{"compound": "non-crystalline InGaZnO4", "system": "In atom (bonded to 5 O; 3.88 Å from the defect) at an O vacancy holding two H (charge 0; as two H on metals; the missing O was bonded to 1 In, 1 Ga and 1 Zn; nearest metals Ga at 1.8 Å, Zn at 2.2 Å, In at 2.3 Å, Zn at 2.8 Å and Ga at 3.6 Å)", "method": "LAK on r2SCAN geometries", "remark": "such values missed their lab check, which had only other elements; a learned potential made the glass; includes a lasting rearrangement of the glass", "quadrupole coupling C_Q of ¹¹⁵In [MHz]": -163}